DFT results

r²SCAN gives LaAuAl4 (Cmcm) a density of states at the Fermi energy including spin-orbit interaction of 0.26 per eV per atom.
r²SCAN predicts that WRuPd (Cmcm) has a density of states at the Fermi energy including spin-orbit interaction of 0.72 per eV per atom.
r²SCAN gives VCoPt3 (C2/c) a density of states at the Fermi energy including spin-orbit interaction of 0.72 per eV per atom and a cohesive energy per atom with spin-orbit coupling (SOC) of 5.32 eV atom⁻¹.
r²SCAN gives Hf3Co (Cmcm) a density of states at the Fermi energy including spin-orbit interaction of 0.98 per eV per atom and a cohesive energy per atom with spin-orbit coupling (SOC) of 5.84 eV atom⁻¹.
r²SCAN gives Ni14GeSb (P4/mmm) a density of states at the Fermi energy including spin-orbit interaction of 1.04 per eV per atom.
r²SCAN gives PtAlIrO6 (P-31c) a density of states at the Fermi energy including spin-orbit interaction of 0.26 per eV per atom and a cohesive energy per atom with spin-orbit coupling (SOC) of 4.98 eV atom⁻¹.
r²SCAN predicts that Ta2Ru5B2As (P4/mbm) has a density of states at the Fermi energy including spin-orbit interaction of 0.29 per eV per atom.
r²SCAN gives FeIrPt6 (I4/mmm) a density of states at the Fermi energy including spin-orbit interaction of 0.69 per eV per atom and a cohesive energy per atom with spin-orbit coupling (SOC) of 5.37 eV atom⁻¹.
r²SCAN predicts that Y4AgAu2 (R-3m) has a density of states at the Fermi energy including spin-orbit interaction of 0.83 per eV per atom.
r²SCAN predicts that Cu2Au5Al2 (P1) has a density of states at the Fermi energy including spin-orbit interaction of 0.27 per eV per atom.
r²SCAN gives Ca2IrPtZn (Imm2) a density of states at the Fermi energy including spin-orbit interaction of 0.30 per eV per atom and a cohesive energy per atom with spin-orbit coupling (SOC) of 4.13 eV atom⁻¹.
r²SCAN predicts that PtAl6Si2 (P-62m) has a density of states at the Fermi energy including spin-orbit interaction of 0.23 per eV per atom and a cohesive energy per atom with spin-orbit coupling (SOC) of 4.24 eV atom⁻¹.
r²SCAN gives TiPd6Au2 (Fmmm) a density of states at the Fermi energy including spin-orbit interaction of 0.44 per eV per atom.
r²SCAN predicts that Pd2Sn4Sb (R-3m) has a density of states at the Fermi energy including spin-orbit interaction of 0.48 per eV per atom.
r²SCAN gives Sr2HfNbO6 (C2/m) a density of states at the Fermi energy including spin-orbit interaction of 0.27 per eV per atom.
r²SCAN gives V5Rh4Ir (P4/mmm) a density of states at the Fermi energy including spin-orbit interaction of 0.97 per eV per atom and a cohesive energy per atom with spin-orbit coupling (SOC) of 5.49 eV atom⁻¹.
r²SCAN predicts that Zn11AlSn (C2/m) has a density of states at the Fermi energy including spin-orbit interaction of 0.28 per eV per atom.
r²SCAN gives Pr6Fe13Hg (I4/mcm) (remark: 4f levels left out) a density of states at the Fermi energy including spin-orbit interaction of 0.78 per eV per atom.
r²SCAN gives Hf3ZrC2Sb2 (P3m1) a density of states at the Fermi energy including spin-orbit interaction of 0.45 per eV per atom.
r²SCAN+rVV10 predicts that AgTi2Te4 (P-1) has a density of states at the Fermi energy including spin-orbit interaction of 0.20 per eV per atom.
r²SCAN predicts that DyPt2Ge2 (P4/nmm) has a density of states at the Fermi energy including spin-orbit interaction of 0.52 per eV per atom.
r²SCAN gives Pd2PbBi (Cm) a density of states at the Fermi energy including spin-orbit interaction of 0.38 per eV per atom.
r²SCAN gives CsTl2(CO3)2 (P-1) a density of states at the Fermi energy including spin-orbit interaction of 0.14 per eV per atom.
r²SCAN predicts that Ti2NiIr2CuGa2 (P-4m2) has a density of states at the Fermi energy including spin-orbit interaction of 0.44 per eV per atom.
r²SCAN gives Ta3Rh3Pd2 (Pmmm) a density of states at the Fermi energy including spin-orbit interaction of 0.73 per eV per atom.
r²SCAN predicts that CaYAu6 (C2/m) has a density of states at the Fermi energy including spin-orbit interaction of 0.37 per eV per atom.
r²SCAN+rVV10 predicts that SrPtSb2 (P21/m) has a density of states at the Fermi energy including spin-orbit interaction of 0.30 per eV per atom.
r²SCAN predicts that CaLaPt (Amm2) has a density of states at the Fermi energy including spin-orbit interaction of 0.74 per eV per atom and a cohesive energy per atom with spin-orbit coupling (SOC) of 4.48 eV atom⁻¹.
r²SCAN predicts that Nb2FePt9 (P4/mmm) has a density of states at the Fermi energy including spin-orbit interaction of 0.26 per eV per atom and a cohesive energy per atom with spin-orbit coupling (SOC) of 5.83 eV atom⁻¹.
r²SCAN predicts that LaAu5Ga3 (Cmcm) has a density of states at the Fermi energy including spin-orbit interaction of 0.33 per eV per atom.
r²SCAN gives SrCuAu2 (R-3m) a density of states at the Fermi energy including spin-orbit interaction of 0.26 per eV per atom.
r²SCAN gives Sr8RhAu2In (P2/m) a density of states at the Fermi energy including spin-orbit interaction of 0.69 per eV per atom.